Computed values

According to r2SCAN meta-GGA, an In atom (neighbours O at 2.06, 2.06, 2.07 and 2.07 Å; nearest metal Zn at 3.03 Å; 2.27 Å from the defect) at an O vacancy (charge +1; the missing O was bonded to 2 In and 2 Zn; nearest metals Zn at 2.1 Å, In at 2.1 Å, Zn at 2.2 Å, In at 2.3 Å and Ga at 3.7 Å) in amorphous In-Ga-Zn oxide (In:Ga:Zn = 5:1:6) (remark: not checked against measurements; a learned potential made the glass; the structure isn't a minimum in HSE06; it may ionize in a larger cell; this method's Ga and In couplings were 30 to 70% too small in two measured radicals; the isotropic part lacks core polarization; this form is never the stable one in HSE06) has an isotropic ¹¹⁵In hyperfine coupling of 311 MHz, a principal ¹¹⁵In hyperfine value (smallest in size) of 302 MHz, a principal ¹¹⁵In hyperfine value (middle in size) of 304 MHz and a principal ¹¹⁵In hyperfine value (largest in size) of 328 MHz.

At the LAK on r²SCAN geometries level, an In atom (neighbours O at 2.09, 2.17, 2.25, 2.26 and 2.50 Å; nearest metal Zn at 3.22 Å; 2.15 Å from the defect) with the most spin in its sphere at an O vacancy with one H 4.1 Å away (charge 0; as H on metal; the missing O was bonded to 2 In, 1 Ga and 1 Zn; the metals nearest to the vacant site are In at 1.9 Å, In at 2.1 Å, Zn at 2.2 Å, Ga at 3.3 Å and Ga at 3.4 Å) in amorphous InGaZnO4 (remark: not checked against measurements; a learned potential made the glass; it may ionize in a larger cell; the isotropic part lacks core polarization; this form is never the stable one in HSE06) shows an isotropic ¹¹⁵In hyperfine coupling of 3643 MHz, a principal ¹¹⁵In hyperfine value (smallest in size) of 3558 MHz, a principal ¹¹⁵In hyperfine value (middle in size) of 3558 MHz and a principal ¹¹⁵In hyperfine value (largest in size) of 3812 MHz.